Within rev-vdW-DF2//r2SCAN+rVV10, the etch step (*N)2SiF2 + Cl(g) → (*N)SiClF2 + *N• (Cl• breaking the Si-N back bond, from the Si side; once the site has reacted with 1 HF) on amorphous Si3N4 with 4.3 F and 4.3 NH per nm² (initial Si site coordination: 2 F at 1.58/1.58 Å + 2 N at 1.73/1.74 Å, A_cell = 1.16 nm²) (remark: r2SCAN+rVV10 missed its lab check on barriers; a barrierless path may exist; a higher saddle may lie on the way; a lower path may exist; any barrier to the etchant's arrival is left out; its edge-sharing tetrahedra may be unusually reactive; one patch of a glass that a learned potential made; one site of one small amorphous model; semilocal DFT tends to lower or remove radicals' barriers; the product is barely a minimum; the saddle covers only a later part of the step; the saddle covers only part of the step; the surface is metastable, as it has a lower form) is found to have a reverse barrier of -0.01 eV.
Within DFT-HSE06, a threefold-coordinated Si with two O and one Si neighbours and an unpaired dangling bond, near the SiO2/Si(111) interface (1.4 Å into the amorphous SiO2 from interface 1, total charge 0, reaction: Si• + H2O → Si-OH + H) (remark: one path at one site in one model; the bonds that change differ from those named; the released atom ends up bonded, not free; an end point may not be fully relaxed; the path dips below its end; only one step of a longer route, starting from an intermediate; not checked against measurements) is found to have a reverse barrier of 0.64 eV.
Within r2SCAN+rVV10, the etch step HCl(g) → Cl (on 1 Hf) + H (on 1 O), with the surface's Hf-F and Hf-F formed, and O-Hf and Hf-F parted (HCl splitting its H-Cl bond, starting over Hf and O) on HfO2(-111) (monoclinic, fluorinated surface, 18.3 F/nm²) (surface unit cell of 1.31 nm²) (remark: not checked against measurements; a higher saddle may lie on the way; the saddle covers only a later part of the step; the saddle covers only part of the step; the surface is metastable, as it has a lower form) is found to have a reverse barrier of 0.06 eV.
Within HSE06-D3(BJ)//r2SCAN+rVV10 with a CCSD(T) cluster correction, the reaction Ge-O-H* + ZnEt2 → Ge-O-ZnEt* + C2H6 (next cycle's ligand exchange; following O-H* + GeCl4 → O-GeCl3* + HCl and then O-GeCl3* + H2O → O-GeCl2(OH)* + HCl and then O-GeCl2(OH)* + H2O → O-GeCl(OH)2* + HCl and then O-GeCl(OH)2* + H2O → O-Ge(OH)3* + HCl; the grafted Ge is bonded to one O of the surface) on hydroxylated α-cristobalite SiO2(101) (single silanols, 4.9 OH/nm²) (1.63 nm² surface cell) (remark: r2SCAN+rVV10 missed its lab check on barriers; other bonds change too) is found to have a reverse activation energy relative to the adsorbed products of 1.99 eV.
The reaction OH* + HCOOH → O2CH* + H2O (surface group's replacement) on hydroxylated anatase TiO2(001), with 4.7 terminal OH per nm² (1.28 nm² cell) was studied in rev-vdW-DF2//r2SCAN+rVV10 (remark: not checked against measurements; a higher saddle may lie on the way; the saddle covers only a later part of the step; the saddle covers only part of the step), where its reverse activation energy from the adsorbed products equals 0.00 eV.
A Si dangling bond (backed by three Si, a centre of the Pb family) near the interface of SiO2 on Si0.75Ge0.25(110) with the in-plane lattice parameter of the Si0.75Ge0.25 fixed to that of Si (0.9 Å into the Si0.75Ge0.25 from interface 1, total charge +1, reaction: Si-H → bare Si + H in a nearby bond) was studied in DFT-r2SCAN (remark: one path at one site in one model; the same calculation in HSE06 missed its lab check), where its reverse barrier equals 0.69 eV.
Within r2SCAN+rVV10, the reaction SiH3* + H* → SiH4(g) (recombinative desorption) at two neighbouring top atoms (Ga-SiH3 and Ga-H) on otherwise hydrogen-covered GaN(0001) surface (θ(H) = 3/4, in-plane cell area 1.05 nm²) (remark: this method missed its lab check on barriers; a higher saddle may lie on the way; the saddle covers only a later part of the step; the saddle covers only part of the step; the surface rearranged as it relaxed) is found to have a reverse activation energy from the adsorbed products of 0.22 eV.
a Ge dangling bond backed by two Ge atoms and one Si atom near the interface of SiO2 on Si0.25Ge0.75(001) at its own lattice constant (0.5 Å into the Si0.25Ge0.75 from interface 2, total charge 0, reaction: Ge• + HCl → Ge-Cl + H) was studied in HISS (remark: one path at one site in one model; the released atom ends up bonded, not free; an end point may not be fully relaxed; more than one step, with one saddle converged; not checked against measurements), where its reverse barrier equals 1.32 eV.